With AM05, we obtain for Hf3Si3N8 (R3) ((0001)-plane biaxial strain: +4.5%) an effective mass of electrons of 1.77 mₑ. Calculations on tetragonal lead(II) oxide with rVV10 yield an effective mass of electrons of 0.30 mₑ. With HSE06 hybrid DFT, we obtain for Ag2CdGeS3Se (Cm) an effective mass of electrons of 0.16 mₑ. With r2SCAN meta-GGA, we obtain for Cd3Be2STe4 (Cm) (+3% [010]/[100] shear strain) an effective mass of electrons of 0.17 mₑ. With HSE06 hybrid DFT, we obtain for magnesium germanium phosphide (I-42d) ((001)-plane biaxial strain: +3%) an effective mass of electrons of 0.36 mₑ. Calculations on HfGe2SiO8 (Pmmn) with AM05 yield an effective mass of electrons of 0.32 mₑ. Calculations on C20H14S2 (P21/c) (at 3 GPa) with r²SCAN+D3(BJ) yield an effective mass of electrons of 1.28 mₑ. With TASK, we obtain for B5PAs3Sb (R3m) (+1% biaxial strain in the (0001) plane) an effective mass of electrons of 0.31 mₑ. Calculations on CaMnTeSO8 (P3m1) (on the lattice of CaMgTeSO8) with DFT (PBEsol) yield an effective mass of electrons of 0.59 mₑ. With HSE06 hybrid DFT, we obtain for cubic strontium stannate ((111)-plane biaxial strain: +1.5%) an effective mass of electrons of 0.22 mₑ. Calculations on ordered AlSb0.875As0.125 (Fmm2) with BLYP yield an effective mass of electrons of 0.15 mₑ. With DFT (PBEsol), we obtain for Hg2Be3Se3Te2 (Cm) (uniaxial [010] strain of -2%) an effective mass of electrons of 0.11 mₑ. With SG4, we obtain for Ca3Nb2O8 (R-3m) an effective mass of electrons of 0.47 mₑ. With TASK, we obtain for Mg2CdBr6 (C2/m) an effective mass of electrons of 0.71 mₑ. Calculations on layered perovskite K2SrTa2O7 with DFT-LDA yield an effective mass of electrons of 0.41 mₑ. Calculations on Rb2TeAt6 (I4/m) with OFR2 yield an effective mass of electrons of 0.39 mₑ.